Q: What does HSE06@PBE give for an ultrathin sheet of Sb4Se3Te3 (No. 6) (2-layer) (remark: doubtful)?
A: The ionisation energy is 4.58 eV.

Task: estimate the PBE result for fergusonite yttrium niobate (No. 15).
Answer: low-frequency dielectric constant 21.7

Task: estimate the revPBE result for an ultrathin sheet of AsSbCl3I3 (remark: doubtful).
Answer: ionisation energy 6.76 eV

Task: estimate the optB88-vdW result for the neutral zirconium vacancy (site 1 of 2) in Zr3GeO8 (No. 65) (supercell of 24 atoms).
Answer: net magnetic moment of the simulation cell (spin only) 4 μ_B and largest single-site spin moment (m_max) 0.791 μ_B